DFT results

r2SCAN ΔSCF on r2SCAN+rVV10 geometries run on fluorinated (-111) facet of m-HfO2 (θ_F = 18.3 nm⁻²), surface F atom (bonded to Hf; 0.5 Å below the adsorbate-free surface's top heavy atom) beside intact adsorbed AsH3, 0.76 nm⁻² coverage (remark: its lab check passed, but had no case like this; the surface is metastable, as it has a lower form; a bond of the surface opens) finished: binding energy E_b of the fluorine 1s level with respect to the vacuum level of the surface without adsorbates (calibrated to one measured line) = 691.17 eV
PBEsol ΔSCF on HSE06 geometries run on non-crystalline HfO2 layer over a non-crystalline SiO2 underlayer, added F atom (bonded to 2 Hf at 2.07 to 2.24 Å with an angle of 139°; 0.3 Å into the amorphous SiO2 from the interface) at an O vacancy with added 2 F (charge 0; 0.8 Å into the amorphous HfO2 from the interface) in a stack (remark: atoms' shifts narrowly missed their lab check; one small model of the interface; includes a wider rearrangement of the stack) finished: F 1s core-level binding energy referenced to the a-HfO2 VBM (calibrated against one experimental line) = 683.09 eV
r2SCAN ΔSCF on r2SCAN+rVV10 geometries run on clean AlN(10-10), F atom (bonded to C, and to Al of the surface) of intact adsorbed hexafluorobutadiene, 1.08 nm⁻² coverage (remark: its lab check passed, but had no case like this; at best metastable, as a reacted form is lower) finished: binding energy E_b of the fluorine 1s level with respect to the vacuum level of the surface without adsorbates (calibrated to one measured line) = 692.94 eV
r2SCAN ΔSCF on r2SCAN+rVV10 geometries run on TiN(111) slab capped by a complete layer of NH in place of the next N plane, F atom (in F4S, which has no bond to the surface; bonded to S; one of 2 alike) of reacted SF6 (split into F4S (with no bond to the surface) and 2 × F (on Ti)), 1.08 nm⁻² coverage (remark: its lab check passed, but had no case like this; an idealized termination; other products may be lower; a charge-transfer final state, so the main line may lie higher) finished: F 1s core-level binding energy relative to E_F (calibrated against one experimental peak) = 687.65 eV
HSE06 ΔSCF run on SiO2/Si0.75Ge0.25(110) strained to Si, added F atom (bonded to 1 Si at 1.62 Å; 0.3 Å into the amorphous SiO2 from the interface) at a Si dangling bond (backed by three Si, a centre of the Pb family) with added F (charge 0; 0.3 Å into the Si0.75Ge0.25 from the interface) in a stack (remark: atoms' shifts narrowly missed their lab check; one small model of the interface) finished: F 1s BE referenced to the Si0.75Ge0.25 VBM (calibrated to a single experimental peak) = 685.10 eV
HSE06 ΔSCF on r2SCAN+rVV10 geometries run on (0001) surface of β-Si3N4 with 6.0 F/nm² and 6.0 NH/nm², surface F atom (bonded to Al of the adsorbate; accepting an H bond from N; 1.5 Å above the adsorbate-free surface's top heavy atom) beside reacted AlEt3 (split into C4H10AlF (with F from the slab, on F) and C2H5 (on Si)), 0.67 nm⁻² coverage (remark: its lab check passed, but had no case like this; other products may be lower) finished: binding energy E_b of the fluorine 1s level with respect to the vacuum level of the surface without adsorbates (calibrated to one measured line) = 689.99 eV
HSE06 ΔSCF run on amorphous SiO2 on an amorphous InGaZnO4 substrate (structural model 2), added F atom (bonded to 1 Si at 1.61 Å; 2.1 Å into the amorphous SiO2 from the interface) at an O vacancy with added 2 F (charge 0; 1.8 Å into the amorphous SiO2 from the interface) in a stack (remark: atoms' shifts narrowly missed their lab check; one small model of the interface) finished: F 1s core-level binding energy referenced to the a-InGaZnO4 VBM (calibrated against one experimental line) = 684.02 eV
PBEsol ΔSCF on r2SCAN+rVV10 geometries run on bare Al(111), F atom (bonded to Al of the surface) of the adsorbed product of the step WF6 → WF5* + F*, coverage 0.91 per nm² (remark: its lab check passed, but had no case like this; the product may have lower forms) finished: F 1s core-level binding energy relative to E_F (calibrated against one experimental peak) = 683.76 eV
PBEsol ΔSCF on r2SCAN+rVV10 geometries run on hexagonal La2O3 with a bare (0001) surface, F atom (bonded to 3 La of the surface) of reacted F2 (split into 2 × F (on La)), 0.83 nm⁻² coverage (remark: its lab check passed, but had no case like this; other products may be lower; a little less sure, as it converged slowly) finished: binding energy E_b of the fluorine 1s level with respect to the vacuum level of the surface without adsorbates (calibrated to one measured line) = 688.18 eV
PBEsol ΔSCF on r2SCAN+rVV10 geometries run on bare θ-TaN(0001), ending in Ta, F atom (bonded to 3 Ta of the surface; one of 2 alike) of reacted MoF6 (split into F4Mo (on Ta) and 2 × F (on Ta)), coverage 1.12 per nm² (remark: its lab check passed, but had no case like this; the surface is metastable, as it has a lower form; other products may be lower) finished: F 1s core-level binding energy relative to E_F (calibrated against one experimental peak) = 685.91 eV
HSE06 ΔSCF on r2SCAN+rVV10 geometries run on bare β-Ga2O3(010), F atom (bonded to 2 Ga of the surface) of reacted MoF6 (split into F4Mo (on Ga and O) and 2 × F (on Ga)), coverage 0.73 per nm² (remark: its lab check passed, but had no case like this; the surface is metastable, as it has a lower form; other products may be lower) finished: binding energy E_b of the fluorine 1s level with respect to the vacuum level of the surface without adsorbates (calibrated to one measured line) = 691.19 eV
r2SCAN ΔSCF on r2SCAN+rVV10 geometries run on uncovered (111) face of In2O3 in its bixbyite form, F atom (bonded to 2 In of the surface) of reacted F2 (split into 2 × F (on In)), 0.56 nm⁻² coverage (remark: its lab check passed, but had no case like this; other products may be lower) finished: binding energy E_b of the fluorine 1s level with respect to the vacuum level of the surface without adsorbates (calibrated to one measured line) = 688.85 eV
HSE06 ΔSCF on r2SCAN+rVV10 geometries run on wurtzite ZnO(10-10) fluorinated to 11.9 F/nm², F atom (in F5Mo; bonded to Mo, and to Zn of the surface; F-Mo 2.09 Å, F-surface Zn 1.91 Å) of reacted MoF6 (split into F5MoO (with O from the slab, on Zn) and F (on Zn)), 0.75 nm⁻² coverage (remark: its lab check passed, but had no case like this; the surface is metastable, as it has a lower form; other products may be lower) finished: binding energy E_b of the fluorine 1s level with respect to the vacuum level of the surface without adsorbates (calibrated to one measured line) = 691.51 eV
r2SCAN ΔSCF on HSE06 geometries run on layer of (100)-oriented o-Hf0.5Zr0.5O2 with an amorphous SiO2 underlayer, added F atom (bonded to 1 Si at 1.68 Å, 1 Hf at 2.35 Å and 1 Zr at 2.37 Å; 0.2 Å into the orthorhombic Hf0.5Zr0.5O2 from the interface) at an O vacancy with added 2 F (charge +2; 0.3 Å into the orthorhombic Hf0.5Zr0.5O2 from the interface) in a stack (remark: atoms' shifts narrowly missed their lab check; one small model of the interface; the alloy is an ordered stand-in; the defect has rebonded away from its first site) finished: core-level F 1s binding energy (from the valence band maximum of orthorhombic Hf0.5Zr0.5O2, calibrated to one measured line) = 686.16 eV
PBEsol ΔSCF on r2SCAN+rVV10 geometries run on clean GaAs(110), F atom (bonded to 2 Ga of the surface) of reacted SF6 (split into F3S (with no bond to the surface) and 3 × F (on Ga)), 0.74 nm⁻² coverage (remark: its lab check passed, but had no case like this; other products may be lower) finished: binding energy E_b of the fluorine 1s level with respect to the vacuum level of the surface without adsorbates (calibrated to one measured line) = 689.47 eV
PBEsol ΔSCF on r2SCAN+rVV10 geometries run on adsorbate-free Pt (111) facet, F atom (bonded to Pt of the surface; F-surface Pt 2.03 Å) of reacted ClF3 (split into ClF (on Pt) and 2 × F (on Pt)), 0.94 nm⁻² coverage (remark: its lab check passed, but had no case like this; other products may be lower) finished: F 1s core-level binding energy relative to E_F (calibrated against one experimental peak) = 682.13 eV